crystal  symmetry  method  result
K₂SnTe₃  Cmce, no. 64  r²SCAN+rVV10  ρ 4.49 g/cm3; energy relative to the most stable decomposition products -18 meV per atom; cohesive energy 2.98 eV/atom
Mg₈Cd₇SnTe₄Se₁₂  P1, no. 1  a fit to the RPA's screening (on r²SCAN's bands)  inverse range of the dielectric screening 1.14 Å⁻¹